Calculated properties

α-quartz SiO2(0001) with 9.7 geminal silanols per nm², C atom (in C12H33HfN4; bonded to 3 H and C; C-C 1.51 Å) of reacted Hf(NEtMe)4 (turned into C12H33HfN4 (with H from the slab, on O)), coverage 0.70 per nm²; PBEsol ΔSCF on r2SCAN+rVV10 geometries (remark: not checked against measurements; other products may be lower); core-level C 1s binding-energy shift (relative to C bonded to 3 H and C in gaseous Hf(NEtMe)4) 0.52 eV
bare Ru(0001), C atom (bonded to 2 H and 2 C; one of 2 alike) of intact adsorbed BuNH2, coverage 0.99 per nm²; RPBE ΔSCF on r2SCAN+rVV10 geometries (remark: not checked against measurements); core-level C 1s binding-energy shift (relative to C bonded to 2 H and 2 C in gaseous BuNH2, 1.52 and 1.52 Å from its heavy neighbours, after adding the adsorbate-free surface's work function) -0.86 eV